Calculated properties

formula, space group, system, functional, remark, result
rhombohedral HgCaO2, R-3m, -, r2SCAN, -, volume 17.5 Å³/atom
orthorhombic HgCdZn2S3Se, Amm2, -, HSE06, -, theoretical smallest direct gap 1.569 eV
hexagonal Mg3Ti4, P6/mmm, same cell size and shape as Ti4Al3, HSE06, without LO-TO splitting, top optical phonon 534 cm-1
trigonal hafnium molybdate, P-3m1, -, PBE0-1/3, -, theoretical band gap 6.44 eV